Simulation summary

ZrGeO4 (I41/a)
functional: hybrid DFT (HSE06)
theoretical Eg^dir: 5.96 eV

AuCaSrN (Cmcm)
functional: hybrid DFT (HSE06)
theoretical E_gap: 0.00 eV

K3Ge(OH)S3·H2O (P-1)
functional: r2SCAN+rVV10
volumetric mass density: 2.38 g cm⁻³
decomposition energy ΔEd (compound minus competing phases): -23 meV/atom
atomization energy per atom: 3.66 eV per atom
measured: K3GeS3(OH)(H2O) (triclinic): density = 2.306 g/cm³ (203 K, calculated from X-ray cell)

SnGa2CdAs4 (I-42m)
functional: r2SCAN+rVV10
volumetric mass density: 5.54 g cm⁻³
decomposition energy ΔEd (compound minus competing phases): 24 meV/atom
atomization energy per atom: 3.17 eV per atom

Ni8Fe (I4/mmm), (301)-oriented surface
functional: RPBE
O adsorption energy (RPBE): 0.148 eV

CsGeTaS5 (P-1)
functional: DFT (r2SCAN)
lowest antisite pair formation energy: 1.22 eV

DyBi2O4Cl (P4/mmm)
functional: DFT (r2SCAN)
volumetric mass density: 8.45 g cm⁻³
decomposition energy ΔEd (compound minus competing phases): -82 meV/atom

Ir3SmB2 (P6/mmm)
functional: DFT (r2SCAN)
mean atomic volume: 13.6 A^3/atom

In3Fe3Si2 (P-1), (10-1)-oriented surface
functional: DFT (r2SCAN)
remark: perhaps lowered by a distortion
surface energy γ: 0.84 J m⁻²

Ag2SiSe3 (Cmc21), arsenic on the selenium site
functional: the study of a defect (r2SCAN+rVV10, along one configuration coordinate)
width of the acceptor-related luminescence band at room temperature: 0.18 eV

AgKO (I4/mmm)
functional: r2SCAN+rVV10
elongation of the equilibrium morphology: 1.03
degree of flatness of the equilibrium particle shape: 1
area fraction of the dominant facet family in the Wulff shape: 65 %
weighted surface energy of the Wulff shape: 0.39 J m⁻²
energy of formation for a particle 5 nanometres in size: -0.810 eV per atom
particle sphericity from the Wulff construction: 0.828

V6MnGa (Pm-3), (201) surface
functional: DFT (r2SCAN)
surface energy γ: 2.71 J m⁻²